Computed values

Task: estimate the SevenNet-l3i5 (machine-learned potential) result for a neutral Te-on-Rh antisite in KRhTe2 (space group R-3m) (28-atom cell, from the pure elements).
Answer: formation energy 0.96 eV